When an ordered monolayer of the phosphonic acid C11H26NO3P (R-PO(OH)2 → RPO3H* + ½ H2, R = 11-aminoundecyl) on bare Rh(111) (4.02 molecules per nm², 1 per cell) is calculated with optB88-vdW on rev-vdW-DF2 geometries (remark: not checked against measurements; noisy by about 0.05 eV), the surface work function prior to functionalisation is 5.47 eV. We ran BEEF-vdW on rev-vdW-DF2 geometries on an ordered monolayer of the thiol C7H8S (R-SH → RS* + ½ H2, R = benzyl) on bare Ir(111) (5.24 molecules per nm², 2 per cell) (remark: not checked against measurements) and found that its surface work function prior to functionalisation is 5.71 eV. We ran optB88-vdW on rev-vdW-DF2 geometries on an ordered monolayer of the thiol C11H25NS (R-SH → RS* + ½ H2, R = 11-aminoundecyl) on pristine NiAl(110) (3.46 molecules per nm², 2 per cell) (remark: not checked against measurements; noisy by about 0.05 eV) and found that its surface work function prior to functionalisation is 4.90 eV. When an ordered monolayer of the phosphonic acid C10H6F17O3P (R-PO(OH)2 → RPO3H* + ½ H2, R = 1H,1H,2H,2H-perfluorodecyl) on bare Cu(110) (3.19 molecules per nm², 2 per cell) is calculated with r²SCAN+rVV10 on rev-vdW-DF2 geometries (remark: not checked against measurements), the surface work function prior to functionalisation is 4.56 eV. When an ordered monolayer of the sulfonic acid C10H5F17O3S (R-SO3H → RSO3* + ½ H2, R = 1H,1H,2H,2H-perfluorodecyl) on (111) face of bare gold (2.75 molecules per nm², 1 per cell) is calculated with optB88-vdW on rev-vdW-DF2 geometries (remark: not checked against measurements; noisy by about 0.05 eV; without the herringbone reconstruction), the surface work function prior to functionalisation is 5.49 eV. We ran optB88-vdW on rev-vdW-DF2 geometries on an ordered monolayer of the phosphonic acid C8H19O3P (R-PO(OH)2 → RPO3H* + ½ H2, R = octyl) on bare Al(111) (3.63 molecules per nm², 1 per cell) (remark: not checked against measurements; noisy by about 0.05 eV) and found that its surface work function prior to functionalisation is 4.23 eV. We ran BEEF-vdW on rev-vdW-DF2 geometries on an ordered monolayer of the sulfonic acid C6H6O3S (R-SO3H → RSO3* + H*, R = phenyl, H* on a surface anion) on bare RuO2(110) (2.55 molecules per nm², 1 per cell) (remark: not checked against measurements; r2SCAN+rVV10's magnetism here may be an artefact) and found that its surface work function prior to functionalisation is 5.78 eV. When an ordered monolayer of the carboxylic acid C13H26O2 (R-COOH → RCOO* + ½ H2, R = dodecyl) on bare WC(0001), ending in W (5.47 molecules per nm², 2 per cell) is calculated with r²SCAN+rVV10 on rev-vdW-DF2 geometries (remark: not checked against measurements), the surface work function prior to functionalisation is 5.15 eV.